First-principles data

Q: What does r²SCAN give for Mg2Ti2WN5 in P6_3/mmc?
A: The net moment is 0.00 μB per atom.